Calculated properties

When the reaction SiH4(g) + Cl* → H* + SiH3Cl(g) (exchange with a surface group; the two bonds swap partners) at a surface Si atom on Cl-covered Si(110) (1.25 nm² cell) is calculated with transition-state theory on rev-vdW-DF2//r²SCAN+rVV10 (remark: not checked against measurements; includes the strain of a crowded layer), the log10 of the number of barrier crossings per second per free site from the gas at 1 Torr, 400 °C is -13.4, the log10 of the number of barrier crossings per second per free site from the gas at 1 Torr, 600 °C is -9.8, the log10 of the number of barrier crossings per second per free site from the gas at 1 Torr, 800 °C is -7.4 and the log10 of the number of barrier crossings per second per free site from the gas at 1 Torr, 1000 °C is -5.8. When the reaction Si3H8(g) + H* → Si2H5* + SiH4(g) (exchange with a surface group; the molecule's Si atom gives one of its own H atoms to the leaving group, and takes the surface's) at a surface Ge atom next to Ge on Si(001)-(2×1):H (lateral cell area of 2.36 nm²) is calculated with transition-state theory on HSE06-D3(BJ)//r²SCAN+rVV10 (remark: not checked against measurements), the log10 of the number of barrier crossings per second per free site from the gas at 1 Torr, 400 °C is -8.2, the log10 of the number of barrier crossings per second per free site from the gas at 1 Torr, 600 °C is -6.0, the log10 of the number of barrier crossings per second per free site from the gas at 1 Torr, 800 °C is -4.6, the log10 of the number of barrier crossings per second per free site from the gas at 1 Torr, 1000 °C is -3.7, the log10(k/s⁻¹) from the adsorbed state at 400 °C is -0.8 and the log10(k/s⁻¹) from the adsorbed state at 600 °C is 2.2. We ran transition-state theory on r²SCAN+rVV10 on the etch step (*CH2)2(*O)SiF + CH3F(g) → (*CH2)(*O)SiF2 + *CH2(CH3) (CH3F breaking the Si-C back bond; CH2 in place of two of the site's O neighbours) on hydroxylated α-cristobalite SiO2(101) with 4.9 single silanols per nm² (A = 1.63 nm² per surface cell) (remark: this method missed its lab check on barriers) and found that its common logarithm of the reaction frequency per free site in s⁻¹ at 25 °C, gas supplied at 1 Torr is -48.5, its common logarithm of the reaction frequency per free site in s⁻¹ at 250 °C, gas supplied at 1 Torr is -26.9, its common logarithm of the reaction frequency per free site in s⁻¹ at 600 °C, gas supplied at 1 Torr is -15.2, its log10(k/s⁻¹) from the adsorbed state at 25 °C is -45.2, its log10(k/s⁻¹) from the adsorbed state at 250 °C is -20.9 and its log10(k/s⁻¹) from the adsorbed state at 600 °C is -7.9. We ran transition-state theory on r²SCAN+rVV10 on the etch step (*C)3SiH + HCl(g) → (*C)3SiCl + H2(g) (HCl replacing H) on H-terminated 4H-SiC(0001) (one H per surface Si atom) (0.98 nm² slab model) (remark: this method missed its lab check on barriers; on the hexagonally stacked one of this polytype's two terraces) and found that its decadic logarithm of the barrier-crossing frequency per vacant site in s⁻¹ from the gas at 1 Torr and 25 °C is -23.8, its decadic logarithm of the barrier-crossing frequency per vacant site in s⁻¹ from the gas at 1 Torr and 250 °C is -12.3, its decadic logarithm of the barrier-crossing frequency per vacant site in s⁻¹ from the gas at 1 Torr and 600 °C is -6.1 and its log10(k/s⁻¹) for barrier crossing from the adsorbed state at 25 °C is -16.9. When the ligand transfer F* + HCl → Cl* + HF, which hands Cl to a top Zn atom (originally bonded to 4 F and 1 O) on fluorinated wurtzite ZnO(10-10) with 11.9 F/nm² (A = 1.34 nm² per surface cell) is calculated with transition-state theory on RPBE//r²SCAN+rVV10 (remark: r2SCAN+rVV10 missed its lab check on barriers; the surface is metastable, as it has a lower form), the common logarithm of the reaction frequency per free site in s⁻¹ at 150 °C, gas supplied at 1 Torr is -2.7, the common logarithm of the reaction frequency per free site in s⁻¹ at 250 °C, gas supplied at 1 Torr is -1.7 and the common logarithm of the reaction frequency per free site in s⁻¹ at 350 °C, gas supplied at 1 Torr is -1.1. When the etch step (*N)2(*NH)Si(OH) + HF(g) → (*N)2(*NH)SiF + H2O(g) (HF replacing OH) on β-Si3N4(0001) slab capped with 6.0 NH2/nm² and 6.0 NH/nm² (1.50 nm² slab model) is calculated with transition-state theory on rev-vdW-DF2//r²SCAN+rVV10 (remark: r2SCAN+rVV10 missed its lab check on barriers), the decadic logarithm of the barrier-crossing frequency per vacant site in s⁻¹ from the gas at 1 Torr and 250 °C is -7.3, the decadic logarithm of the barrier-crossing frequency per vacant site in s⁻¹ from the gas at 1 Torr and 600 °C is -3.4, the log10(k/s⁻¹) for barrier crossing from the adsorbed state at 25 °C is -15.9, the log10(k/s⁻¹) for barrier crossing from the adsorbed state at 250 °C is -3.9 and the log10(k/s⁻¹) for barrier crossing from the adsorbed state at 600 °C is 2.5. We ran transition-state theory on HSE06-D3(BJ)//r²SCAN+rVV10 on the reaction SiH2Cl2(g) → SiHCl2* + H* (dissociative adsorption) at the two atoms of one dimer (bare Si and bare Si) on clean Si(001)-2×1 with one Sn atom at the nearest top-layer site of the same type, not bonded to the site (lateral cell area of 2.36 nm²) (remark: r2SCAN+rVV10 missed its lab check on barriers) and found that its log10 of the number of barrier crossings per second per free site from the gas at 1 Torr, 400 °C is 3.5, its log10 of the number of barrier crossings per second per free site from the gas at 1 Torr, 600 °C is 3.1, its log10 of the number of barrier crossings per second per free site from the gas at 1 Torr, 800 °C is 2.8, its log10 of the number of barrier crossings per second per free site from the gas at 1 Torr, 1000 °C is 2.7, its log10(k/s⁻¹) from the adsorbed state at 400 °C is 9.8 and its log10(k/s⁻¹) from the adsorbed state at 600 °C is 10.2. When the reaction SiH2Cl2(g) + H* → SiHCl2* + H2(g) (exchange with a surface group; the two bonds swap partners) at a surface Ge atom on Ge(110) surface covered with adsorbed hydrogen (lateral cell area of 1.36 nm²) is calculated with transition-state theory on r²SCAN+rVV10 (remark: not checked against measurements), the log10 of the number of barrier crossings per second per free site from the gas at 1 Torr, 300 °C is -15.2, the log10 of the number of barrier crossings per second per free site from the gas at 1 Torr, 400 °C is -12.7, the log10 of the number of barrier crossings per second per free site from the gas at 1 Torr, 500 °C is -10.8, the log10(k/s⁻¹) from the adsorbed state at 300 °C is -6.1, the log10(k/s⁻¹) from the adsorbed state at 400 °C is -3.4 and the log10(k/s⁻¹) from the adsorbed state at 500 °C is -1.4. When the reaction AsH3(g) + Cl* → AsH2* + HCl(g) (exchange with a surface group; the molecule's H atom bonds to the surface group's Cl atom, and the rest of the molecule stays on the surface) at a surface In atom on otherwise bare InP(001)(2×4) mixed-dimer surface (neighbouring P capped by H, 2.77 nm² simulation cell) is calculated with transition-state theory on ωB97M-V//r²SCAN+rVV10 (remark: not checked against measurements; the barrier may be largely the molecule's release from another site; the products lie above the transition state), the log10 of the number of barrier crossings per second per free site from the gas at 1 Torr, 400 °C is -1.6, the log10 of the number of barrier crossings per second per free site from the gas at 1 Torr, 550 °C is -0.9, the log10 of the number of barrier crossings per second per free site from the gas at 1 Torr, 700 °C is -0.4, the log10(k/s⁻¹) from the adsorbed state at 400 °C is 4.6, the log10(k/s⁻¹) from the adsorbed state at 550 °C is 5.8 and the log10(k/s⁻¹) from the adsorbed state at 700 °C is 6.7. When the etch step CCl4(g) → CCl3 (on 1 Ga and 1 O) + Cl (on 2 Zn) (CCl4 breaking its C-Cl bond) on bare amorphous InGaZnO4 surface (A = 1.16 nm² per surface cell) is calculated with transition-state theory on HSE06-D3(BJ)//r²SCAN+rVV10 (remark: not checked against measurements; one patch of a glass that a learned potential made; the saddle may be that of another motion), the common logarithm of the reaction frequency per free site in s⁻¹ at 600 °C, gas supplied at 1 Torr is 3.7, the log10(k/s⁻¹) from the adsorbed state at 25 °C is 2.3, the log10(k/s⁻¹) from the adsorbed state at 250 °C is 6.9 and the log10(k/s⁻¹) from the adsorbed state at 600 °C is 9.3. When the reaction Si2H6(g) → SiH3* + SiH3* (dissociative adsorption; SiH3 goes to the Si atom and SiH3 to the Ga atom) at the two atoms of one dimer (bare Si and bare Ga) on otherwise H-passivated Si(001)-2×1 surface (lateral cell area of 2.36 nm²) is calculated with transition-state theory on rev-vdW-DF2//r²SCAN+rVV10 (remark: r2SCAN+rVV10 missed its lab check on barriers), the log10 of the number of barrier crossings per second per free site from the gas at 1 Torr, 400 °C is 1.5, the log10 of the number of barrier crossings per second per free site from the gas at 1 Torr, 600 °C is 1.7, the log10 of the number of barrier crossings per second per free site from the gas at 1 Torr, 800 °C is 1.9, the log10 of the number of barrier crossings per second per free site from the gas at 1 Torr, 1000 °C is 2.1, the log10(k/s⁻¹) from the adsorbed state at 400 °C is 9.0 and the log10(k/s⁻¹) from the adsorbed state at 600 °C is 9.8. When the etch step NF3(g) → 2 F (each on 3 Co) + NF (on 3 Co) (NF3 breaking its N-F bond) on Co(0001) at zero adsorbate coverage (A = 0.84 nm² per surface cell) is calculated with transition-state theory on RPBE//r²SCAN+rVV10 (remark: not checked against measurements), the common logarithm of the reaction frequency per free site in s⁻¹ at 600 °C, gas supplied at 1 Torr is -0.1. We ran transition-state theory on HSE06-D3(BJ)//r²SCAN+rVV10 on the ligand transfer F* + SiHCl(CH3)2 → Cl* + SiHF(CH3)2, which hands Cl to a top Hf atom (originally bonded to 6 F) on amorphous-phase HfF4 (A = 1.39 nm² per surface cell) (remark: r2SCAN+rVV10 missed its lab check on barriers; one site of one small amorphous model) and found that its common logarithm of the reaction frequency per free site in s⁻¹ at 150 °C, gas supplied at 1 Torr is 2.0, its common logarithm of the reaction frequency per free site in s⁻¹ at 250 °C, gas supplied at 1 Torr is 1.6, its common logarithm of the reaction frequency per free site in s⁻¹ at 350 °C, gas supplied at 1 Torr is 1.4, its log10(k/s⁻¹) from the adsorbed state at 150 °C is 5.3, its log10(k/s⁻¹) from the adsorbed state at 250 °C is 6.7 and its log10(k/s⁻¹) from the adsorbed state at 350 °C is 7.6.